hexagonal close-packed Al, (10-10)-oriented surface, thickness t = 9.8 Å by DFT (PBEsol) → ⟨dNN⟩ 2.806 Å, separation of the film's two opposite outermost atomic planes 8.015 Å, shortest interatomic contact 2.799 Å
spinel Co3O4, neutral Co monovacancy (VCo) (4-fold site), cell size N_atoms = 28 by DFT (PBE) (remark: doubtful) → cell spin magnetic moment 2.976 μB
Cu3Au-type AuAg3 by EAM (force field) → bulk elastic modulus 113 GPa
ordered WSe1.5Te0.5 (C2/m), two-dimensional structure, 1 ML by HSE06@PBE → calculated Eg^dir 1.988 eV
WSeTe, neutral W-on-Se antisite defect (WSe) in a sheet, cell size N_atoms = 36 by DFT (r2SCAN) → cell spin magnetic moment 2 μB, maximum spin magnetic moment on a single atom 1.093 μB
AlSb (F-43m), (110)-oriented surface, thickness t = 8.7 Å by PBEsol+D3 (remark: doubtful: it includes the strain energy of another functional's geometry) → surface energy σ 0.73 J m⁻²
BiSb (R3m), (11-20)-oriented surface, thickness t = 4.4 Å by DFT (PBEsol) (remark: doubtful) → work function 4.36 eV
Ga (Cmce), (010) surface, 3.9 Å film by DFT (PBE) (remark: doubtful) → electronic DOS in a window of about ±0.2 eV centered on the Fermi energy 0.368 states/eV per atom
AlIn2Sb3 (P3m1), neutral Al monovacancy (VAl), relative to the pure elements, supercell of 24 atoms by PET-OMat-S (machine-learned potential) → formation energy 2.07 eV
AlInO3 (R32) by DFT (PBE) → ρ_calc 5.778 g/cc, ⟨dNN⟩ 1.993 Å, cell parameter a 5.238 Å, unit cell dimension c 13.77 Å, average nearest-neighbor distance around In (CN = 6) 2.200 Å
SnGe2SiO8 (C2/m) by DFT (r2SCAN) → cell parameter a 8.782 Å, cell parameter along the b axis 5.852 Å, unit cell dimension c 4.470 Å, conventional unit-cell parameter β 91.04 °
YLaO3 (R32) by DFT (r2SCAN) → cell parameter a 6.031 Å, unit cell dimension c 15.27 Å